Calculated properties

gaseous tris(dimethylamido)bismuth (Bi(NMe2)3), Bi atom (bonded to 3 N), free gas-phase molecule by r²SCAN+rVV10 → bond distance R(Bi–N) 2.15 Å